Calculated properties

* rhombohedral Cu<sub>3</sub>TeS<sub>3</sub>Cl in R3m, rhombohedral: PW91 mean electron effective mass 0.37 electron masses
* tetragonal Al<sub>2</sub>GaScN<sub>4</sub> in P-42m, tetragonal: GGA-PBE mean electron effective mass 0.29 electron masses
* rhombohedral Sn<sub>3</sub>Zr<sub>3</sub>N<sub>8</sub> in R3, rhombohedral: GGA-PBE mean electron effective mass 0.29 electron masses
* orthorhombic Hg<sub>3</sub>CdMgS<sub>5</sub> in Imm2, orthorhombic: GGA-PBEsol mean electron effective mass 0.06 electron masses
* monoclinic TiZr<sub>2</sub>HfO<sub>8</sub> in Pm, monoclinic, (001)-plane biaxial strain: -2.4%: GGA-PBEsol (remark: doubtful) mean electron effective mass 3.22 electron masses
* gallium monophosphide: GGA-PBEsol mean electron effective mass 0.30 electron masses [observed: electron mass = 0.35 m_e (298 K)]
* orthorhombic GeSi<sub>11</sub> in Pmm2, orthorhombic: GLLB-SC (remark: doubtful) mean electron effective mass 0.27 electron masses
* trigonal HgCdMgSe<sub>3</sub> in P3m1, trigonal, (11-20)-plane biaxial strain: +1.6%: mBJ mean electron effective mass 0.15 electron masses
* orthorhombic sodium trifluorozincate in Pnma, orthorhombic, ε<sub>biax</sub> = +3% in the (001) plane, all other strains zero: GGA-PBE mean electron effective mass 0.49 electron masses
* monoclinic VTi<sub>2</sub>HfO<sub>8</sub> in P2, monoclinic: r²SCAN (remark: doubtful: the gap is so narrow that the bands may be inverted) mean electron effective mass 1.59 electron masses
* tetragonal Zr<sub>2</sub>LaKO<sub>6</sub> in I-42m, tetragonal: r2SCAN+rVV10 mean electron effective mass 4.17 electron masses
* Ta2O5 in Cmmm, -1.2% biaxial strain in the (010) plane: GGA-PBEsol (remark: doubtful) mean electron effective mass 0.39 electron masses
* InGaAl5As7 in Cm, +2% uniaxial strain along [010], other dimensions held: GGA-PBE mean electron effective mass 0.07 electron masses
* Ge4S2SeTe in Pm, +2% biaxial strain in the (001) plane: DFT-LDA mean electron effective mass 0.24 electron masses
* t-elemental selenium, ε_[11-20] = -1.5%, uniaxial: GLLB-SC mean electron effective mass 0.22 electron masses
* tetragonal Ti<sub>4</sub>LaBa<sub>2</sub>NaO<sub>12</sub> in P-42m, tetragonal, using the NaPb<sub>2</sub>LaTi<sub>4</sub>O<sub>12</sub> cell parameters: r²SCAN (remark: doubtful) mean electron effective mass 0.63 electron masses
* orthorhombic InSc<sub>5</sub>N<sub>6</sub> in Cmmm, orthorhombic, (100)-plane biaxial strain: +1%: AM05 (remark: doubtful: the gap is so narrow that the bands may be inverted) mean electron effective mass 0.26 electron masses
* hexagonal ScGaLu<sub>2</sub>O<sub>6</sub> in P-6m2, hexagonal, ε_[1-100] = +4.5%, uniaxial: vdW-DF2 mean electron effective mass 0.89 electron masses
* orthorhombic Zn<sub>5</sub>SSe<sub>3</sub>Te in Imm2, orthorhombic: GGA-PBEsol mean electron effective mass 0.10 electron masses
* orthorhombic lithium metagermanate in Cmc2<sub>1</sub>, orthorhombic, ε<sub>biax</sub> = +1% in the (010) plane, all other strains zero: r²SCAN mean electron effective mass 0.53 electron masses
* tetragonal Bi<sub>2</sub>LaO<sub>4</sub>Cl in P4/mmm, tetragonal, sheared by +0.75% between the [110] and [001] axes: GGA-PBEsol mean electron effective mass 0.27 electron masses
* tetragonal Ga<sub>3</sub>PAs<sub>2</sub> in I-4m2, tetragonal: DFT-LDA mean electron effective mass 0.05 electron masses
* geikielite (magnesium titanium trioxide): DFT-LDA (remark: doubtful) mean electron effective mass 3.44 electron masses
* cubic barium yttrium niobate in Fm-3m, cubic, ε_[111] = -1.5%, uniaxial: GGA-PBEsol mean electron effective mass 0.64 electron masses